{"compound": "CdSMoO6", "space_group": "No. 113", "method": "rev-vdW-DF2", "crystallographic density D_x [g/cm^3]": 4.675, "average nearest-neighbor distance [Å]": 1.753, "lattice parameter a [Å]": 5.262, "c [Å]": 8.632, "average distance from the S site to its 4 nearest neighbors [Å]": 1.855}
{"compound": "MgCu2", "space_group": "No. 139", "system": "[100] axis strained uniaxially by +1.5%", "method": "PBE", "crystallographic density D_x [g/cm^3]": 5.820, "average nearest-neighbor distance [Å]": 2.593, "shortest center-to-vertex distance in the Cu coordination polyhedron [Å]": 2.526, "mean transverse normal strain [%]": -0.792, "experimental value": "unstrained MgCu2 (Fd-3m): density = 5.7924 g/cm³ (single crystal, 200 K)"}
{"compound": "Sn2ScTaO6", "space_group": "No. 225", "method": "PBEsol", "crystallographic density D_x [g/cm^3]": 7.046, "average nearest-neighbor distance [Å]": 2.161, "lattice parameter a [Å]": 8.079, "average distance from the Sc site to its 6 nearest neighbors [Å]": 2.063}
{"compound": "Pb2TiSnO6", "space_group": "No. 225", "system": "[001] axis strained uniaxially by +2%", "method": "PBE", "crystallographic density D_x [g/cm^3]": 8.420, "average nearest-neighbor distance [Å]": 2.159, "shortest center-to-vertex distance in the Sn coordination polyhedron [Å]": 2.063, "distance from tin to the furthest atom in its first coordination sphere [Å]": 2.107, "mean transverse normal strain [%]": -0.556}
{"compound": "GaGe", "space_group": "No. 216", "method": "PBE", "crystallographic density D_x [g/cm^3]": 4.803, "average nearest-neighbor distance [Å]": 2.519, "lattice parameter a [Å]": 5.817, "average distance from the Ga site to its 4 nearest neighbors [Å]": 2.519}
{"compound": "NiAs-type aluminum arsenide", "space_group": "No. 194", "method": "PBE", "crystallographic density D_x [g/cm^3]": 4.547, "average nearest-neighbor distance [Å]": 2.651, "lattice parameter a [Å]": 3.791, "c [Å]": 5.981, "shortest Al–X distance (X any atom) [Å]": 2.651, "experimental value": "AlAs (zincblende, F-43m): density = 3.76 g/cm³ (calculated from lattice parameter)"}
{"compound": "rocksalt cadmium selenide", "system": "relaxed from the rocksalt structure", "method": "PBE+D3(BJ)", "crystallographic density D_x [g/cm^3]": 7.011, "average nearest-neighbor distance [Å]": 2.830, "lattice parameter a [Å]": 5.660, "shortest Cd–X distance (X any atom) [Å]": 2.830, "experimental value": "CdSe (hexagonal 6mm, P63mc): density = 5684 kg/m³"}
{"compound": "K2TaNbO6", "space_group": "No. 160", "method": "PBE", "crystallographic density D_x [g/cm^3]": 5.621, "average nearest-neighbor distance [Å]": 2.099, "lattice parameter a [Å]": 5.715, "c [Å]": 14.04, "average distance from the K site to its 6 nearest neighbors [Å]": 2.826}
{"compound": "Zr2CB", "space_group": "No. 123", "method": "PBEsol", "crystallographic density D_x [g/cm^3]": 6.328, "average nearest-neighbor distance [Å]": 2.378, "lattice parameter a [Å]": 3.366, "c [Å]": 4.756, "average distance from the B site to its 6 nearest neighbors [Å]": 2.379}
{"compound": "LiWO3", "space_group": "No. 221", "method": "PBEsol", "crystallographic density D_x [g/cm^3]": 6.862, "average nearest-neighbor distance [Å]": 2.093, "lattice parameter a [Å]": 3.866, "average distance from the Li site to its 12 nearest neighbors [Å]": 2.734}
{"compound": "InGaAsP", "space_group": "Cm", "method": "PBEsol", "crystallographic density D_x [g/cm^3]": 5.018, "average nearest-neighbor distance [Å]": 2.439, "lattice parameter a [Å]": 13.57, "lattice constant b [Å]": 4.075, "c [Å]": 7.062, "lattice angle β of the conventional cell [degrees]": 99.98}
{"compound": "Cu2MgSiO4", "space_group": "No. 164", "method": "PBE", "crystallographic density D_x [g/cm^3]": 4.578, "average nearest-neighbor distance [Å]": 1.862, "lattice parameter a [Å]": 2.957, "c [Å]": 11.66, "average distance from the Mg site to its 6 nearest neighbors [Å]": 2.039}
{"compound": "CdTiO2Se", "space_group": "No. 123", "method": "PBEsol", "crystallographic density D_x [g/cm^3]": 5.824, "average nearest-neighbor distance [Å]": 2.214, "lattice parameter a [Å]": 3.804, "c [Å]": 5.345, "average distance from the Se site to its 6 nearest neighbors [Å]": 2.684}
{"compound": "Se2MoO9", "space_group": "Cmmm", "method": "PBEsol", "crystallographic density D_x [g/cm^3]": 4.204, "average nearest-neighbor distance [Å]": 1.817, "lattice parameter a [Å]": 6.906, "lattice constant b [Å]": 12.34, "c [Å]": 3.689, "average distance from the Se site to its 6 nearest neighbors [Å]": 1.826}
{"compound": "defect chalcopyrite mercury gallium selenide", "method": "r2SCAN", "crystallographic density D_x [g/cm^3]": 5.947, "average nearest-neighbor distance [Å]": 2.460, "lattice parameter a [Å]": 5.811, "c [Å]": 10.85, "average distance from the Hg site to its 4 nearest neighbors [Å]": 2.677, "experimental value": "density = 6.18 g/cm³ (defect chalcopyrite), a = 5.715, c = 10.78 Å (defect chalcopyrite, 298 K)"}
{"compound": "Al2CO (aluminum monoxycarbide)", "space_group": "No. 160", "method": "PBE", "crystallographic density D_x [g/cm^3]": 2.924, "average nearest-neighbor distance [Å]": 1.924, "lattice parameter a [Å]": 3.247, "c [Å]": 15.29, "average distance from the Al site to its 4 nearest neighbors [Å]": 1.967, "experimental value": "Al2CO (wurtzite, P63mc): density = 3.09 g/cm³ (X-ray density)"}
{"compound": "cubic barium titanate", "space_group": "No. 221", "method": "PBE", "crystallographic density D_x [g/cm^3]": 5.964, "average nearest-neighbor distance [Å]": 2.176, "lattice parameter a [Å]": 4.019, "average distance from the Ti site to its 6 nearest neighbors [Å]": 2.010, "experimental value": "density = 6 g/cm³ (cubic perovskite, approximate), a = 4 Å (cubic perovskite, high-temperature paraelectric phase)"}
{"compound": "Mg3ZnS2Se2", "space_group": "No. 139", "method": "PBE", "crystallographic density D_x [g/cm^3]": 3.929, "average nearest-neighbor distance [Å]": 2.660, "lattice parameter a [Å]": 5.327, "c [Å]": 10.73, "average distance from the Mg site to its 6 nearest neighbors [Å]": 2.674}
{"compound": "RbCl (rubidium chloride)", "space_group": "No. 221", "system": "-1% isotropic strain within the (110) plane", "method": "PBEsol", "crystallographic density D_x [g/cm^3]": 3.461, "average nearest-neighbor distance [Å]": 3.333, "shortest center-to-vertex distance in the Rb coordination polyhedron [Å]": 3.333, "distance from rubidium to the furthest atom in its first coordination sphere [Å]": 3.372, "lattice strain perpendicular to the (110) planes [%]": 0.738, "experimental value": "unstrained RbCl (cubic, Fm-3m): density = 2.76 g/cm³ (298 K)"}
{"compound": "AlIn", "space_group": "No. 227", "method": "PBE", "crystallographic density D_x [g/cm^3]": 5.271, "average nearest-neighbor distance [Å]": 3.161, "lattice parameter a [Å]": 8.941}
{"compound": "Ba2AlNbO6 (barium aluminum niobate)", "space_group": "No. 225", "method": "PBE", "crystallographic density D_x [g/cm^3]": 6.246, "average nearest-neighbor distance [Å]": 2.170, "lattice parameter a [Å]": 8.050, "average distance from the Al site to its 6 nearest neighbors [Å]": 1.998}
{"compound": "C15 ZrMo2", "method": "PBE", "crystallographic density D_x [g/cm^3]": 8.518, "average nearest-neighbor distance [Å]": 2.847, "lattice parameter a [Å]": 7.615, "average distance from the Mo site to its 6 nearest neighbors [Å]": 2.692, "experimental value": "density = 8.605 g/cm³ (C15 Laves, polycrystal, X-ray density), a = 7.596 Å (C15)"}
{"compound": "Ta2TiC2", "space_group": "No. 166", "method": "PBEsol", "crystallographic density D_x [g/cm^3]": 11.86, "average nearest-neighbor distance [Å]": 2.151, "lattice parameter a [Å]": 3.093, "c [Å]": 21.98, "average distance from the Ti site to its 6 nearest neighbors [Å]": 2.187}
{"compound": "TiNbCu4", "space_group": "No. 216", "system": "+2% isotropic strain within the (001) plane", "method": "LDA", "crystallographic density D_x [g/cm^3]": 8.390, "average nearest-neighbor distance [Å]": 2.508, "shortest center-to-vertex distance in the Ti coordination polyhedron [Å]": 2.755, "distance from titanium to the furthest atom in its first coordination sphere [Å]": 2.940, "lattice strain perpendicular to the (001) planes [%]": -2.198}
{"compound": "Cs2InAlH6", "space_group": "No. 225", "method": "PBEsol", "crystallographic density D_x [g/cm^3]": 4.280, "average nearest-neighbor distance [Å]": 2.121, "lattice parameter a [Å]": 8.626, "average distance from the In site to its 6 nearest neighbors [Å]": 2.520}
{"compound": "InGa2AlS6", "space_group": "No. 8", "method": "PBE", "crystallographic density D_x [g/cm^3]": 3.547, "average nearest-neighbor distance [Å]": 2.326, "lattice parameter a [Å]": 17.63, "lattice constant b [Å]": 3.656, "c [Å]": 7.024, "lattice angle β of the conventional cell [degrees]": 101.7}
{"compound": "Ca2MgH4Bi2O10", "space_group": "No. 2", "method": "PBEsol", "crystallographic density D_x [g/cm^3]": 4.909, "average nearest-neighbor distance [Å]": 1.688, "lattice parameter a [Å]": 5.982, "lattice constant b [Å]": 5.988, "c [Å]": 7.655, "average distance from the Bi site to its 4 nearest neighbors [Å]": 2.034}
{"compound": "MnSTe", "space_group": "P-6m2", "method": "rev-vdW-DF2", "crystallographic density D_x [g/cm^3]": 6.141, "average nearest-neighbor distance [Å]": 2.456, "lattice parameter a [Å]": 3.314, "c [Å]": 12.20, "average distance from the Mn site to its 6 nearest neighbors [Å]": 2.456}
{"compound": "Li2AuCl3", "space_group": "No. 164", "method": "PBEsol", "crystallographic density D_x [g/cm^3]": 4.882, "average nearest-neighbor distance [Å]": 2.589, "lattice parameter a [Å]": 3.669, "c [Å]": 9.256, "average distance from the Li site to its 6 nearest neighbors [Å]": 2.560}
{"compound": "W2SSe3", "space_group": "Pmm2", "method": "r2SCAN+D3(BJ)", "crystallographic density D_x [g/cm^3]": 8.849, "average nearest-neighbor distance [Å]": 2.487, "lattice parameter a [Å]": 3.266, "lattice constant b [Å]": 12.94, "c [Å]": 5.654}
{"compound": "TaNbP2", "space_group": "No. 7", "system": "Pc chemical order, 75% hetero-pairs", "method": "PBEsol", "crystallographic density D_x [g/cm^3]": 9.003, "average nearest-neighbor distance [Å]": 2.512}
{"compound": "MnCoPdPt", "space_group": "No. 25", "method": "PBE", "remark": "not the ground state", "crystallographic density D_x [g/cm^3]": 12.21, "average nearest-neighbor distance [Å]": 2.668, "lattice parameter a [Å]": 2.769, "lattice constant b [Å]": 3.717, "c [Å]": 5.488, "average distance from the Pt site to its 12 nearest neighbors [Å]": 2.706}